Simulation summary

* CuNCO (Cmcm, no. 63), at 8 GPa: rVV10 computed band gap 1.0 eV
* ZnSnSSe (P3m1, no. 156): GW (G0W0 from PBEsol) computed band gap 1.5 eV
* zinc-blende cadmium sulphide (F-43m, no. 216), +3% uniaxial strain along [110], other dimensions held: hybrid DFT (HSE06) computed band gap 2.0 eV [expt.: unstrained CdS (zincblende, F-43m): band gap 2.4 eV (300 K, direct)]
* BiIn5S9 (Cm, no. 8): MS-PBEl computed band gap 1.5 eV
* Sn4CuNi2 (R-3m, no. 166), +2% biaxial strain in the (0001) plane, other dimensions held: DFT (r2SCAN) computed band gap 0.0 eV
* Ni4V2Ge5 (Ibam), +1% uniaxial strain along [100]: r2SCAN+rVV10 computed band gap 0.0 eV
* C4HClN2S2 (P21/c, no. 14), at 1 GPa: rVV10 computed band gap 1.4 eV
* SbAsTe3 (P21/m, no. 11): hybrid DFT (HSE06) computed band gap 0.5 eV
* ordered Ga0.5Al0.5Sb0.625As0.375 (P3m1, no. 156), -2.25% biaxial strain in the (11-20) plane: r2SCAN+rVV10 computed band gap 0.0 eV
* AlGa2Ni4Lu (R-3m, no. 166), -0.5% biaxial strain in the (10-10) plane: hybrid DFT (HSE06) computed band gap 0.0 eV
* ZnBe2SSe2 (Cmc21, no. 36): GW (G0W0 from r2SCAN) computed band gap 4.6 eV
* Hg2Pb3S4Se (I-4m2, no. 119): DFT-LDA computed band gap 0.6 eV